Simulation summary

Calculations on an Ga3-coordinated Se that takes the place of an N dangling-bond atom near the interface of SiO2 deposited on polar-face GaN (depth 1.1 Å in the GaN, N-polar (000-1) face against SiO2, interface 2) with HSE06 hybrid DFT (remark: one site in one model; not checked against measurements) yield a passivation reaction energy (negative if exothermic) exchanging atoms with trigonal Se and N2 molecules (Fermi level at mid-gap of GaN) of -0.72 eV.